DFT results

With r2SCAN+SOC, we obtain for Ir2TiSc (No. 65) (on the lattice of ScHfIr2) a N(E) within ~0.2 eV of E_F of 0.618 states/eV per atom and a mean Fermi speed of 3.955 10⁵ m/s.
With PET-OMat-S (machine-learned potential), we obtain for GaNiSc (No. 194) a K_0 of 104 GPa.
With PET-OMat-S+D3(BJ) (machine-learned potential), we obtain for CoCaAgH6 (No. 216) a K_0 of 65 GPa.
With PBEsol, we obtain for ordered Pd2Ge0.5Si0.5 (No. 99) a resistivity ρ at 300 K of 25.2 μΩ·cm.
Calculations on CdGe2O2Br2 (No. 12) with r2SCAN+rVV10 yield a formation energy per atom of -1.13 eV atom⁻¹.
Calculations on Y10PN (No. 10) (+1% biaxial strain in the (001) plane) with r2SCAN yield an atomic volume of 29.7 Å3/atom.
Calculations on Mg5Cd2Te7 (No. 160) with r2SCAN yield a ρ of 4.299 g/cm3, a mean nearest-neighbour distance of 2.805 angstrom, a cell length a of 4.593 angstrom, a c-axis lattice parameter of 78.62 angstrom and an avg. NN distance at the Mg site (4 neighbors) of 2.803 angstrom.
Calculations on Ca2BeO3 (No. 44) with PBEsol (remark: doubtful: two programs disagree under PBEsol) yield an ε_s of 95.1.
Calculations on SnThNa2S4 (No. 10) with HSE06 yield a ρ of 4.418 g/cm3, a mean nearest-neighbour distance of 2.837 angstrom, a cell length a of 6.989 angstrom, a b of 4.139 angstrom, a c-axis lattice parameter of 7.229 angstrom and a cell angle beta (conventional cell) of 109.4 degrees.
With HISS, we obtain for Al2ZnSe4 (No. 121) (+2% biaxial strain in the (110) plane, other dimensions held) (remark: without LO-TO splitting) a highest phonon wavenumber at q = 0 (without LO–TO splitting) of 413 1/cm.
Calculations on MoTi4 (No. 166) with PBEsol yield a 300 K lattice-scattering resistivity in the basal plane of 72.01 μΩ·cm, a phonon-induced electrical resistivity in the c direction at room temperature of 59.96 μΩ·cm, an electron-phonon coupling strength λ of 0.943 and an electron mean free path (EMFP) at room temperature of 2.364 nm. When Ti0.8Mo0.2 (alloy, Im-3m) is measured, the resistivity is 118 μΩ cm (298 K).
Calculations on Ca2GeSe4 (Ama2) with TASK yield a CBM effective mass of 0.48 m_e.
Calculations on ordered PbS1.5Se0.25Te0.25 (No. 160) with TM yield a theoretical bandgap of 0.00 eV.
Calculations on CsMgH2F (P4/mmm) with PET-MAD-S 1.6+D3(BJ) (machine-learned potential) yield a K_0 of 46 GPa.
Calculations on Ni5Cd (P4/mmm) with r2SCAN yield a lowest zone-centre optic mode frequency (negative when imaginary) of 89.66 1/cm.
Calculations on ordered Cd0.125Zn0.875Se0.25Te0.75 (No. 25) with r2SCAN yield a cell length a of 4.286 angstrom, a b of 8.584 angstrom, a c-axis lattice parameter of 12.09 angstrom, a ρ of 5.575 g/cm3, a mean nearest-neighbour distance of 2.596 angstrom and a distance from cadmium to the closest atom in its first coordination shell of 2.781 angstrom.